BAlN₂, film, in (112̄0) orientation,, film thickness ~9 Å, plane indexed on the ordered lattice, Sc replacing the outermost Al atoms
functional: GGA-PBEsol
IP: 3.41 eV

hexagonal BaTiSi₃O₉ (P6̄c2), Tiᵢ (q = 0) center, 28-atom simulation cell
functional: r2SCAN meta-GGA
total magnetic moment per cell: 4 μB
largest single-site spin moment (m_max): 2.102 μB

monoclinic HfZr₄Nb₂N₇ (C2/m)
functional: GGA-PBEsol
D(E) averaged from about 0.4 eV below to about 0.4 eV above EF: 0.338 states/eV per atom

rhombohedral GaAlNP (R3m), Zn_{Al} center, substituted fraction x = 1/7
functional: GGA-PBE
lattice parameter a: 3.516 angstrom
unit cell dimension c: 17.72 angstrom
average distance from the dopant atom to the nearest neighboring atom: 2.000 angstrom
ΔV/V (per-atom volumes): -0.858 %

cubic Si₄Ge₃C (P4̄3m), Al_{Si} center, Al doping level: 6.25%
functional: GGA-PBE
lattice parameter a: 5.307 angstrom
average distance from the dopant atom to the nearest neighboring atom: 2.083 angstrom
ΔV/V (per-atom volumes): 0.447 %

cubic germanium nitride (I4̄3d), C_{N} center, substituted fraction x = 1/16
functional: HSE06 hybrid DFT
computed largest energy gap near the Fermi level: 2.381 eV
computed energy gap between occupied and unoccupied states: 2.381 eV
total magnetic moment per cell: 1 μB
largest single-site spin moment (m_max): 0.407 μB

WMoSi4 (P21/m)
functional: GGA-PBEsol
computed band-gap energy: 0.00 eV

cubic K₂MgZnF₆ (Fm3̄m)
functional: r²SCAN+D3(BJ)
E_form: -3.24 eV atom⁻¹